Computed values

We ran r2SCAN+D3(BJ) on AuAs2OF11 (P1) (middle pair) and found that its a is 5.719 Å, its unit-cell edge length b is 8.553 Å, its cell parameter along the c axis is 8.742 Å and its d_min(O–O) is 2.909 Å.